Computed values

According to rev-vdW-DF2, HCOOH(a) → COOH(a) + H(a) on the Ru(0001) surface with a preadsorbed oxygen density of 11.8 atoms/nm² (1.02 nm² surface supercell) has a stretched C-H bond length in the TS geometry (bond breaking) of 1.24 Å, a modulus of the imaginary harmonic frequency of the transition structure on a rigid slab of 193 cm⁻¹, a net QTAIM charge on the adsorbate in the transition state of -0.04 e and a change in forward activation energy on including zero-point energy of -0.09 eV.

According to rev-vdW-DF2, CH2CHCH* + O* -> CH2CHC* + OH* on Ir (211) (remark: a much lower path may exist) has a stretched C-H bond length in the TS geometry (bond breaking) of 1.24 Å, a transition-state H–O distance for the bond being formed of 1.36 Å, a modulus of the imaginary harmonic frequency of the transition structure on a rigid slab of 1009 cm⁻¹, a net QTAIM charge on the adsorbate in the transition state of -0.98 e and a change in forward activation energy on including zero-point energy of -0.14 eV.

According to rev-vdW-DF2, the surface reaction CH2NC_ads → CHNC_ads + H_ads on single-crystal Mo(111) has a stretched C-H bond length in the TS geometry (bond breaking) of 1.51 Å, a modulus of the imaginary harmonic frequency of the transition structure on a rigid slab of 964 cm⁻¹, a net QTAIM charge on the adsorbate in the transition state of -1.64 e and a change in forward activation energy on including zero-point energy of -0.14 eV.

At the rev-vdW-DF2 level, the reaction Rh(C2H4)2(Cp)* → Rh(cyclo[CCHCHCHCH])(C2H4)2* + H* on Rh(111) precovered with 3.8 NH per nm² (1.57 nm² cell) shows a stretched C-H bond length in the TS geometry (bond breaking) of 1.52 Å, a modulus of the imaginary harmonic frequency of the transition structure on a rigid slab of 671 cm⁻¹, a net QTAIM charge on the adsorbate in the transition state of -0.05 e and a change in forward activation energy on including zero-point energy of -0.10 eV.